DFT results

Compound & Space group & System & Theory & Remark & Result \\
\hline
NiRh$_{3}$ & Pmmm, orthorhombic & (110) surface, 6.5 Å thick film & DFT-LDA & doubtful & work function 5.26 eV \\
ZnCdMgTe$_{3}$ & Imm2, orthorhombic & (010) surface, 11.2 Å thick film & HISS & - & computed smallest direct gap 2.860 eV \\
Cu$_{2}$Pt$_{3}$Ba & P6/mmm, hexagonal & H$_\text{i}^{×}$, 36-atom cell, chemical potentials of the pure elements & r2SCAN+SOC & doubtful: it includes the strain energy of another functional's geometry & formation energy 0.13 eV \\
AuIr$_{2}$Y$_{3}$Mg$_{3}$ & - & (10-10)-oriented film, thickness ≈ 13 Å, indices referred to the ordered cell, La substituted for the outermost Y & BLYP & - & density of states within about 0.2 eV of the Fermi level 0.611 states/eV per atom \\
Zr (zirconium) & Fm-3m, cubic & Hf$_\text{Zr}$, 1 out of 27 & DFT-LDA & doubtful: it includes the strain energy of another functional's geometry & substitution energy 0.15 eV \\
Ti$_{2}$Ge & - & (10-10)-oriented film, thickness ≈ 12 Å & HISS+SOC & - & computed band gap 0.00 eV \\
Cu$_{4}$Ag$_{5}$ & Fmm2, orthorhombic & - & PET-OMat-S (machine-learned potential) & - & shear modulus (Hill average) 26.34 GPa; Young's modulus (Hill average) 72.92 GPa; Poisson's ratio (Hill average) 0.384; longitudinal speed of sound in a polycrystal 3.809 km/s; transverse speed of sound in a polycrystal 1.653 km/s; elastic Debye temperature 224.5 K \\
Pt$_{6}$Y$_{2}$Si & R-3m, rhombohedral & - & PET-MAD-S 1.6 (machine-learned potential) & - & shear modulus (Hill average) 46.61 GPa; Young's modulus (Hill average) 127.3 GPa; elastic constant C11 229.4 GPa; elastic constant C12 98.98 GPa; elastic constant C13 141.1 GPa; elastic constant C33 204.3 GPa \\
SnTiSe$_{4}$ & P2/c, monoclinic & - & HSE06+D3(BJ) & - & formation energy -0.80 eV/atom \\
Pd$_{2}$Co$_{3}$Fe$_{5}$ & P4/mmm, tetragonal & (110) surface, 7.7 Å thick film & HSE06 hybrid DFT & - & density of states within about 0.2 eV of the Fermi level 0.180 states/eV per atom; largest spin moment on one atom 3.541 μB \\
Mo2C & R-3m & (11-20) surface, 8.9 Å film & r2SCAN+SOC & - & surface energy 3.34 J/m2 \\
LaRhP & I41md & Sb substituting for P, 1 in 10 & HSE06 hybrid DFT & doubtful: it includes the strain energy of another functional's geometry & substitution energy 1.01 eV \\
AuCo$_{2}$Si$_{4}$ & R-3m, rhombohedral & Li$_\text{Au}$, 1 out of 4 & r2SCAN+SOC & - & density of states within about 0.4 eV of the Fermi level 0.372 states/eV per atom \\
ZnCu$_{2}$Au & Pmm2, orthorhombic & (110) surface, 8.7 Å thick film & HSE06 hybrid DFT & - & computed band gap 0.00 eV \\
CuPt$_{3}$Co$_{2}$ & P4/mmm, tetragonal & (101) surface, 5.2 Å thick film & DFT (PBEsol) & - & net magnetic moment 0.83 μB/atom \\
WMoGe2 & P-6m2 & (11-20) surface, 11.1 Å film & HSE06 hybrid DFT & - & work function 4.53 eV \\